Simulation summary

According to DFT (r2SCAN), an ordered alloy with S on 1 of 8 P sites in InP [F-43m] (neutral In8P7S cell of symmetry F-43m, in tension along [111], other stresses relaxed) has a d(In–S) of the most stretched bond at tensile strain ε = 0% of 2.635 angstrom, a d(In–S) of the most stretched bond at tensile strain ε = 1% of 2.647 angstrom, a d(In–S) of the most stretched bond at tensile strain ε = 2.5% of 2.668 angstrom, a d(In–S) of the most stretched bond at tensile strain ε = 5% of 2.716 angstrom, a d(In–S) of the most stretched bond at tensile strain ε = 7.5% of 2.783 angstrom and a d(In–S) of the most stretched bond at tensile strain ε = 10% of 2.865 angstrom.